Computed values

ZrSnS4 (P-3m1), V substituting for Zr, 1 in 4; HSE06; calculated widest gap near the Fermi level: 0.789 eV; calculated gap between filled and empty levels: 0.000 eV; net spin moment of the cell: 1 μB; largest spin moment on one atom: 1.409 μB
fcc cobalt, (001) slab, 3.5 Å slab; WC (remark: doubtful: it includes the strain energy of another functional's geometry); surface energy: 2.80 J/m² [experimental value: Co (Fm-3m): mean surface energy 2.282 J/m² (high temperature, near melting point)]